Compound  Space group  System  Method  Electron affinity [eV]
La2OSe2  Cmc21  (100) surface, 6.2 Å film  LDA  2.9
Sr2ZnPAs  P21/m  (100) surface, 14.1 Å film  PBEsol+D3(BJ)  2.0
SmScO3  Pnma  (100) surface, 5.7 Å film  HISS  2.1
Ca2MnI6  R-3  sheet, 1 layer  rVV10  4.2
Ti2RuNiSb2  I-42d  (110) surface, 10.6 Å film  TASK  3.6
KLaS2  R-3m  (11-20) surface, 6.4 Å film  r²SCAN+D3(BJ)-ATM  2.0
Cd4HgTe5  I-4m2  (100) surface, 6.9 Å film  PBEsol  3.9
KAgF6  R-3m  (11-20) surface, 3.8 Å film  PBEsol  7.8
Cs2Te3  Immm  (100) surface, 8.8 Å film  HSEsol  2.6
SrScCuTe3  Cmcm  (110) surface, 4.0 Å film  r2SCAN  3.8
Sc2MoO6  P42/mnm  (001) surface, 18.5 Å film  SCAN+rVV10  2.5
SrMgSi  Pnma  (100) surface, 7.7 Å film  PBEsol  3.4
ScI3  R-3  ultrathin sheet, 1 layer  r²SCAN+D3(BJ)  4.1
CdZn4S3Te2  Imm2  (100) surface, 8.1 Å film  HISS+SOC  3.3
zinc-blende ZnPo  -  (110) surface, 15.5 Å film  optB86b-vdW  4.4
Nb2W2O11  R-3m  ultrathin sheet, 2 layers  LDA  6.9